Computed values

When a neutral Ag vacancy in Nb4AgSnC2 (P-6m2) (32-atom cell, from the pure elements) is calculated with MACE-MPA-0 (machine-learned potential), the formation energy is 1.19 eV.

We ran vdW-DF2 on a neutral Sr vacancy (next to 7 Cu and 6 Sr) in Sr-Cu-Ga compound Sr₄Cu₃Ga (Pmm2) (relative to the pure elements, supercell of 32 atoms) (remark: doubtful: it includes the strain energy of another functional's geometry) and found that its formation energy is 1.66 eV.

When a neutral N vacancy in CsNiC₂N₂Br (I4/mmm) (relative to the pure elements, supercell of 28 atoms) is calculated with hybrid DFT (HSE06), the formation energy is 5.27 eV.

When neutral antisite Pd on the Fe sublattice (site 4 of 4) in Fe-Pd compound Fe₁₅Pd (Pm3̄m) (32-atom host supercell, Fe-rich regime) is calculated with DFT (LDA), the formation energy is -0.26 eV.